First-principles data

compound & symmetry & case & theory & remark & result \\
\hline
monoclinic O$_2$Zr & P2$_1$/c & chromium at an interstitial site (Cr$_{\mathrm{i}}$), with the pure elements as reservoirs & HSE06 & a lower state may be missing; a hybrid suits this metal reservoir poorly; not checked against measurements & E$_f$(q = 0, E$_F$ = E$_{VBM}$) 3.59 eV; E$_f$(q = -1, E$_F$ = E$_{VBM}$) 8.60 eV \\
amorphous In-Ga-O with In:Ga = 1:5 & - & O atom (bonded to 3 Ga at 1.80 to 1.93 Å), defect-free, quenched sample 1 & r2SCAN & such values missed their lab check; a learned potential made the glass; the sign means little, as η is near 1 & electric quadrupole coupling constant C_Q of the O-17 nucleus -5.23 MHz; EFG tensor asymmetry 0.93 \\
otherwise clean Si(111)-2×2 with adatoms & - & reaction H* + H* → H2(g) (recombinative desorption) at an adatom and the nearest rest atom (Ge-H and Ge-H), 1.54 nm² cell & r²SCAN+rVV10 & its electronic state is in doubt & TS distance between the two H atoms that become bonded 0.89 Å; TS bond length of the shorter of the two Ge–H bonds that are cleaved 1.88 Å; transition-state interatomic distance of the Ge–H bond broken in the reaction, larger of two values 1.98 Å; lower bound on the TS imaginary frequency 136 cm^-1 \\
wurtzite Zn$_{0.67}$Mg$_{0.33}$O with yttrium substituted on 4.17% of cation sites and a compensating cation-vacancy concentration of 2.08% of cation sites & - & stress-free, one quasi-random Zn29Mg16Y2O48 cell & HSE06 & not checked against measurements & a 3.299 Å; unit-cell parameter c 5.116 Å \\
non-crystalline InGaZnO$_4$ formed by cooling at 3 kelvin per picosecond & - & mean spectrum of 8 random O atoms, defect-free, quenched sample 4, 1 eV broadening, energy scale calibrated to ZnO's measured peak & r²SCAN with half a core hole & not checked against measurements; a learned potential made the glass & O K-edge XAS cross section at the maximum of the sole peak 0.95 Mb \\
half-monolayer (2×1) phase of O in triply coordinated sites on Mo(110) & - & C atom (in C2H6N; bonded to 3 H and N; one of 2 alike) of the adsorbed product of the step SiMe3(NMe2) → SiMe3* + NMe2*, coverage 0.89 per nm² & r²SCAN on r²SCAN+rVV10 geometries & the product may have lower forms & ground-state QTAIM charge of C 0.35 e; Bader charge on core-ionised C, counting the hole's positive charge -0.79 e; Bader electrons gained by the adsorbate upon core-hole creation (overestimates the charge transfer) 0.46; CLS_max − CLS_min for C 1s over like atoms (initial state) 0.26 eV \\
one added water molecule (whole or as two hydroxyls) in amorphous In-Zn oxide (In:Zn = 1:1) & - & mean over sites beside voids & DD-PBE0 & a learned potential made the glass; not checked against measurements, and a related check on crystals missed & energy of two hydroxyls relative to the intact molecule -0.67 eV \\
dissociation of adsorbed CH$_3$NH$_2$ into adsorbed CH$_2$NH$_2$ and H on W(110) & - & - & rev-vdW-DF2 & not checked against measurements & reaction energy with each species adsorbed separately -0.61 eV \\